{"formula": "YZrF₇", "sg": "P2₁", "xc": "r²SCAN", "hole effective mass along b [m_e]": 7.0}